Formula  Symmetry  Case  Method  Remark  Result  experiment
ordered K0.75Na0.25F  Pm-3m, #221  -  HSE06  -  magnetization M 0.00 μB per atom  -
LuReC2  Pnma, #62  -  r²SCAN  -  formation enthalpy -0.32 eV atom⁻¹  -
RbSe  P-62m, #189  -  PBE  -  D_calc 3.36 g/cm^3; ΔE vs. competing phases -37 meV per atom; energy of cohesion 2.64 eV atom⁻¹  -
Li3B2O4F  C2/c, #15  -  PBEsol  -  D_calc 2.41 g/cm^3  -
RbLiMnO3  P-1, #2  -  r²SCAN+U  -  volume per atom 13.6 Å³/atom  -
Pm2Ac3AsS3  P3m1  -  r²SCAN  -  formation enthalpy -1.92 eV atom⁻¹  -
La8Ru3I4  R-3m, #166  -  r²SCAN+rVV10  -  volume per atom 32.9 Å³/atom  -
Li6MgCo2O7  P-31m, #162  no spin  r²SCAN  -  formation enthalpy -1.92 eV atom⁻¹  -
BaSrRu2O6  I4/mmm, #139  -  r²SCAN  -  D_calc 6.92 g/cm^3; ΔE vs. competing phases 22 meV per atom; energy of cohesion 5.37 eV atom⁻¹; density of states at the Fermi energy 0.23 per eV per atom  -
AgSc2Se4  Fd-3m  -  r²SCAN+rVV10  -  D_calc 4.96 g/cm^3; ΔE vs. competing phases 71 meV per atom; energy of cohesion 4.57 eV atom⁻¹; density of states at the Fermi energy 0.37 per eV per atom  -
K2SnBi2  Ibam  -  r²SCAN+rVV10  -  D_calc 4.94 g/cm^3; ΔE vs. competing phases 41 meV per atom; energy of cohesion 2.44 eV atom⁻¹  -
BaSrEr2Se4S  Cmcm, #63  -  PBE  -  D_calc 5.80 g/cm^3  -
GaCrF6  R-3, #148  -  r²SCAN  -  magnetization M 0.38 μB per atom  -
Ca2Hg2FeO5  R-3m, #166  -  r²SCAN+U  -  formation enthalpy -1.93 eV atom⁻¹  -
HfOs2B  Pnma, #62  -  r²SCAN  -  formation enthalpy -0.47 eV atom⁻¹  -
double perovskite La2MgMnO6  -  -  r²SCAN  -  maximum magnetic moment on an individual atom 2.47 μB; net magnetization 0.00 T; ferromagnetic stabilization energy relative to the lowest competing magnetic order -5 meV per magnetic atom  -
CaMg3Cd2P4  P-3m1, #164  -  r²SCAN  -  volume per atom 20.9 Å³/atom  -
AuCd  Cmcm  -  r²SCAN  -  magnetization M 0.00 μB per atom  -
PtIn4  P4/mmm  -  r²SCAN  -  D_calc 8.74 g/cm^3; energy of cohesion 3.38 eV atom⁻¹; density of states at the Fermi energy 0.43 per eV per atom  -
BaSrSbCl  Pnma  -  HSE06  -  theoretical E_g (direct) 1.12 eV  -
Mn2FeP  I-4  -  r²SCAN  -  volume per atom 12.3 Å³/atom  -
KV2O4  C2/m, #12  -  r²SCAN  the magnetic order is undecided  magnetization M 0.43 μB per atom  -
Ruddlesden–Popper Ba3Sn2O7  -  -  HSEsol  -  formation enthalpy -2.46 eV atom⁻¹  -
NdFeNi3B  Cmmm  -  r²SCAN  4f moments left out  magnetization M 0.00 μB per atom  -
ErAlO3  Cmcm  -  r²SCAN  -  formation enthalpy -3.57 eV atom⁻¹  -
Mg(OH)2  Cm, #8  -  r²SCAN+rVV10  -  D_calc 2.50 g/cm^3; ΔE vs. competing phases 46 meV per atom; energy of cohesion 4.30 eV atom⁻¹  Mg(OH)2 (P-3m1): cohesive energy 2005.9 kJ/mol, or 4.1579 eV per atom (298 K); Mg(OH)2 (hexagonal, P-3m1): density 2.36 g/cm³ (298 K)
RbMgSb  P-6m2, #187  -  r²SCAN+rVV10  -  D_calc 3.42 g/cm^3; ΔE vs. competing phases 143 meV per atom; energy of cohesion 2.41 eV atom⁻¹  -
YBS3  P21/c, #14  -  r²SCAN  -  magnetization M 0.00 μB per atom  -
NaCaSbO4  P2/m, #10  ion: Na, by: vacancy, directions: 1  a learned potential (on structures that it relaxed and DFT didn't)  -  MLIP energy barrier for sodium migration via the vacancy mechanism 0.25 eV  -
NiOsCu2Al6  P3m1, #156  -  r²SCAN  -  volume per atom 14.7 Å³/atom  -
BaNiO3  Pm-3m, #221  -  r²SCAN+U  -  formation enthalpy -1.65 eV atom⁻¹  -
Ir3Hg2Zn  P4/mmm, #123  -  r²SCAN  -  volume per atom 15.9 Å³/atom  -